Simulation summary

crystal	system	method	remark	Ea(molecular desorption, 250 °C) in the Arrhenius rate law [eV]	log10 k_des (k_des in s⁻¹) for desorption of the intact molecule at 150 °C	log10 k_des (k_des in s⁻¹) for desorption of the intact molecule at 250 °C	log10 k_des (k_des in s⁻¹) for desorption of the intact molecule at 350 °C	log10 k_des (k_des in s⁻¹) for desorption of the intact molecule at 450 °C
OH-terminated amorphous SiO₂ (4.1 OH nm⁻²)	bis(2,4-dimethylpentadienyl)ruthenium adsorbed, lateral cell area: 1.45 nm²	transition-state theory on rev-vdW-DF2//r²SCAN+rVV10	not checked against measurements; one patch of a glass that a learned potential made; the slab has a lower form	1.01	5.9	8.2	9.8	10.9